1. Si–O bond cleavage by H3PO4 in the low-k organosilicate cluster model Si(CH3)2(OH)-OSiH3 in aqueous solution, reactants plus 3 explicit H2O, etchant conc. 1 M, direct non-adduct route: ωB97M-V/SMD//B3LYP-D4 (remark: this method missed its lab check; the change with temperature is unreliable) Gibbs energy barrier at 80 °C (largest rise from the reactants or any minimum reached first) 109.8 kJ/mol, log10 of the Eyring rate per bond in s⁻¹ (80 °C, 1 mol/L of etchant) -3.4, Gibbs energy barrier at 160 °C (largest rise from the reactants or any minimum reached first) 127.3 kJ/mol, log10 of the Eyring rate per bond in s⁻¹ (160 °C, 1 mol/L of etchant) -2.4
2. Si–N bond cleavage in the silicon nitride cluster model Si(NH2)3-N(SiH3)2 by HF with HCl in aqueous solution, 3 more waters included explicitly, 1 mol dm⁻³ etchant with its components already associated, proceeds associatively: ωB97M-V/SMD//B3LYP-D4 (remark: this method missed its lab check; the change with temperature is unreliable; probably overstates the barrier, as another protonated group would leave first; ωB97M-V's Si-N barriers are far below those from measured etch rates) Gibbs energy barrier at 80 °C (largest rise from the reactants or any minimum reached first) 83.1 kJ/mol, log10 of the Eyring rate per bond in s⁻¹ (80 °C, 1 mol/L of preassociated etchant) 0.6
3. Ge–Si bond cleavage in GeH(GeH3)2-SiH3 (a cluster model of SiGe) by HF in aqueous solution, reactants plus 3 explicit H2O, etchant conc. 1 M, direct non-adduct route: ωB97M-V/SMD//B3LYP-D4 (remark: this method missed its lab check; the change with temperature is unreliable; ωB97M-V's barriers for Ge and SiGe are far above those from measured etch rates) Gibbs energy barrier at 80 °C (largest rise from the reactants or any minimum reached first) 207.4 kJ/mol, log10 of the Eyring rate per bond in s⁻¹ (80 °C, 1 mol/L of etchant) -17.8
4. the aqueous cleavage of the Si-Cl bond of SiH3-Cl by HF2⁻, 3 further explicit waters, etchant at 1 mol/L, associative path: ωB97M-V/SMD//B3LYP-D4 (remark: this method missed its lab check; the change with temperature is unreliable; rough, as its top isn't a saddle) Gibbs energy barrier at 80 °C (largest rise from the reactants or any minimum reached first) 32.3 kJ/mol, log10 of the Eyring rate per bond in s⁻¹ (80 °C, 1 mol/L of etchant) 8.1
5. Si–O bond scission in Si(OSiH3)(CH3)2-OSiH3, a molecular model of low-k organosilicate glass, via acidic hydrolysis with H3O⁺ in water, microsolvated by 3 extra waters, 1 mol/L etchant, associative route: ωB97M-V/SMD//B3LYP-D4 (remark: this method missed its lab check; the change with temperature is unreliable; probably too high, as the hydronium must stay beside the bond) Gibbs energy barrier at 80 °C (largest rise from the reactants or any minimum reached first) 97.2 kJ/mol, log10 of the Eyring rate per bond in s⁻¹ (80 °C, 1 mol/L of etchant) -1.5, Gibbs energy barrier at 160 °C (largest rise from the reactants or any minimum reached first) 111.3 kJ/mol, log10 of the Eyring rate per bond in s⁻¹ (160 °C, 1 mol/L of etchant) -0.5
6. aqueous acid attack by H3O⁺ on cluster-modeled InP (In(OH)2(H2O)-PH2) with hydrolytic In-P bond rupture, 3 more waters included explicitly, 1 mol dm⁻³ etchant, proceeds by hydrolysis: ωB97M-V/SMD//B3LYP-D4 (remark: this method missed its lab check; the change with temperature is unreliable; the metal has fewer neighbors than in many solids, so may react far more easily than its film; the metal may hold too few waters; ωB97M-V's barriers on metals are below measured ones) Gibbs energy barrier at 80 °C (largest rise from the reactants or any minimum reached first) 102.3 kJ/mol, log10 of the Eyring rate per bond in s⁻¹ (80 °C, 1 mol/L of etchant) -2.3, Gibbs energy barrier at 160 °C (largest rise from the reactants or any minimum reached first) 103.1 kJ/mol, log10 of the Eyring rate per bond in s⁻¹ (160 °C, 1 mol/L of etchant) 0.5
7. cleavage of the Ga–As bond by aqueous OH⁻ in the Ga(OH)2(H2O)-AsH2 cluster model of GaAs, 4 more waters included explicitly, 1 mol dm⁻³ etchant, proceeds by hydrolysis: ωB97M-V/SMD//B3LYP-D4 (remark: this method missed its lab check; the change with temperature is unreliable; rough, as its top isn't a saddle; the metal has fewer neighbors than in many solids, so may react far more easily than its film; the metal may hold too few waters; ωB97M-V's barriers on metals are below measured ones) Gibbs energy barrier at 80 °C (largest rise from the reactants or any minimum reached first) 81.5 kJ/mol, log10 of the Eyring rate per bond in s⁻¹ (80 °C, 1 mol/L of etchant) 0.8
8. oxidative attack of H2O2 on the Si–Si bond of Si(OH)3–SiH3 (a cluster representing silicon) in water, explicit solvation by 3 extra waters, 1 molar etchant, oxidation in more than one elementary step: ωB97M-V/SMD//B3LYP-D4 (remark: this method missed its lab check; the change with temperature is unreliable) Gibbs energy barrier at 80 °C (largest rise from the reactants or any minimum reached first) 115.8 kJ/mol, log10 of the Eyring rate per bond in s⁻¹ (80 °C, 1 mol/L of etchant) -4.3
9. H3PO4-mediated splitting of the Ti–O bond in the Ti(OH)3-OSi(OH)3 cluster model of titanium silicate in aqueous media, 3 additional explicit water molecules, 1 M etchant, pathway in which the metal first binds the incoming group: ωB97M-V/SMD//B3LYP-D4 (remark: this method missed its lab check; the change with temperature is unreliable; the metal has fewer neighbors than in many solids, so may react far more easily than its film; the metal may hold too few waters; ωB97M-V's barriers on metals are below measured ones; forms with a further bridge, which can be much lower, were left out) Gibbs energy barrier at 80 °C (largest rise from the reactants or any minimum reached first, even off the path) 48.6 kJ/mol, log10 of the Eyring rate per bond in s⁻¹ (80 °C, 1 mol/L of etchant) 5.7, Gibbs energy barrier at 160 °C (largest rise from the reactants or any minimum reached first, even off the path) 48.9 kJ/mol, log10 of the Eyring rate per bond in s⁻¹ (160 °C, 1 mol/L of etchant) 7.1
10. the aqueous oxidation of the Ge-Si bond of GeH(GeH3)2-SiH3 (a cluster model of SiGe) by HO2⁻, 3 further explicit waters, etchant at 1 mol/L, multistep oxidation: ωB97M-V/SMD//B3LYP-D4 (remark: this method missed its lab check; the change with temperature is unreliable; ωB97M-V's barriers for Ge and SiGe are far above those from measured etch rates) Gibbs energy barrier at 80 °C (largest rise from the reactants or any minimum reached first) 55.4 kJ/mol, log10 of the Eyring rate per bond in s⁻¹ (80 °C, 1 mol/L of etchant) 4.7
11. H3O⁺-assisted Si–O bond cleavage by HF in the low-k organosilicate cluster model Si(OSiH3)2(CH3)-OSiH3 in aqueous solution, adduct-free direct pathway, 1 M etchant as a preformed complex, 3 added explicit waters: ωB97M-V/SMD//B3LYP-D4 (remark: this method missed its lab check; the change with temperature is unreliable) Gibbs energy barrier at 80 °C (largest rise from the reactants or any minimum reached first) 93.9 kJ/mol, log10 of the Eyring rate per bond in s⁻¹ (80 °C, 1 mol/L of preassociated etchant) -1.0
12. aqueous cleavage of the Si-C bond of Si(OH)3-C≡CH (a cluster model of a low-k film, as made or after a plasma) by water, associative route in pure H₂O, 3 explicit waters in addition to the reactants: ωB97M-V/SMD//B3LYP-D4 (remark: this method missed its lab check; the change with temperature is unreliable) Gibbs energy barrier at 80 °C (largest rise from the reactants or any minimum reached first) 112.0 kJ/mol, log10 of the Eyring rate per bond in s⁻¹ (80 °C, in pure water) -3.7, Gibbs energy barrier at 160 °C (largest rise from the reactants or any minimum reached first) 126.9 kJ/mol, log10 of the Eyring rate per bond in s⁻¹ (160 °C, in pure water) -2.3
13. aqueous cleavage of the B-O bond of B(OH)2-OSi(OH)3 (a cluster model of borosilicate glass) by water (helped by acetic acid), microsolvated by 3 extra waters, 1 mol/L etchant, associative route: ωB97M-V/SMD//B3LYP-D4 (remark: this method missed its lab check; the change with temperature is unreliable) Gibbs energy barrier at 80 °C (largest rise from the reactants or any minimum reached first) 58.6 kJ/mol, log10 of the Eyring rate per bond in s⁻¹ (80 °C, 1 mol/L of etchant) 4.2
14. cleavage of the Ge–Si bond by aqueous HF2⁻ in the GeHF2-SiH3 cluster model of SiGe, microsolvated by 3 extra waters, 1 mol/L etchant, associative route: ωB97M-V/SMD//B3LYP-D4 (remark: this method missed its lab check; the change with temperature is unreliable; B3LYP-D4 and ωB97M-V disagree, so the saddle may be misplaced; ωB97M-V's barriers for Ge and SiGe are far above those from measured etch rates) Gibbs energy barrier at 80 °C (largest rise from the reactants or any minimum reached first) 158.9 kJ/mol, log10 of the Eyring rate per bond in s⁻¹ (80 °C, 1 mol/L of etchant) -10.6
15. the aqueous cleavage of the Ta-N bond of TaO(OH)2-NHTaO(OH)2 (a cluster model of the oxidised surface of a nitride of Ta) by H2O2 (keeping its O-O bond), 3 further explicit waters, etchant at 1 mol/L, a path on which the metal first binds the new group: ωB97M-V/SMD//B3LYP-D4 (remark: this method missed its lab check; the change with temperature is unreliable; rough, as its top isn't a saddle; the metal has fewer neighbors than in many solids, so may react far more easily than its film; the metal may hold too few waters; ωB97M-V's barriers on metals are below measured ones; forms with a further bridge, which can be much lower, were left out) Gibbs energy barrier at 80 °C (largest rise from the reactants or any minimum reached first) 31.7 kJ/mol, log10 of the Eyring rate per bond in s⁻¹ (80 °C, 1 mol/L of etchant) 8.2
16. Si-H bond oxidation by aqueous peracetic acid (Si cluster model Si(SiH3)3-H), one-step oxidation pathway at c_etchant = 1 M, model with 3 additional explicit H₂O: ωB97M-V/SMD//B3LYP-D4 (remark: this method missed its lab check; the change with temperature is unreliable; B3LYP-D4 and ωB97M-V disagree, so the saddle may be misplaced; probably too high, as this functional overestimates saddles with a long O-O bond) Gibbs energy barrier at 80 °C (largest rise from the reactants or any minimum reached first) 153.8 kJ/mol, log10 of the Eyring rate per bond in s⁻¹ (80 °C, 1 mol/L of etchant) -9.9